Mg2ZnO3 [Cc], -2.4% biaxial strain in the (001) plane by HSE06 → theoretical minimum vertical band gap 4.280 eV
HfSi2GeO8 [Cmm2, #35], at 3 GPa by HSE06 → theoretical minimum vertical band gap 4.728 eV
AgGa3As2Se2 [P-4m2, #115] by HSE06 → theoretical minimum vertical band gap 1.030 eV
InAl2P3 [Imm2, #44], at 4 GPa by HSE06 → theoretical minimum vertical band gap 2.274 eV
Sn2HfSiO6 [R3, #146] by HSE06 → theoretical minimum vertical band gap 4.210 eV
ordered AlAs0.6Sb0.4 [R3m, #160] by PBE0 → theoretical minimum vertical band gap 2.007 eV
cristobalite-like germanium diselenide [I-42d, #122] by r2SCAN0 → theoretical minimum vertical band gap 3.498 eV [measured: GeSe2 (P21/c): band gap = 2.5 eV (crystalline)]
AlGeP [P3m1] by SCAN+rVV10 → theoretical minimum vertical band gap 1.346 eV